DFT results

When Sr2Ag6Sn (P-3m1) is calculated with vdW-DF2, the average DOS within approximately ±0.2 eV of the Fermi level is 0.452 states/eV per atom.